ωB97M-V/SMD//B3LYP-D4 gives the second transition state in the aqueous cleavage of the Si-Sb bond of SiH2(OH)-SbH2 (a cluster model of antimony-doped silicon) by F⁻ with NH4⁺ (3 further explicit waters, etchant at 1 mol/L, its parts already together, associative path; at this point: Si-Sb breaks) a Si-Sb Wiberg bond order (bond to the leaving group) of 0.17, an intrinsic atomic orbital charge on the central Si of 1.39 e and an intrinsic atomic orbital charge on the leaving Sb of -0.53 e.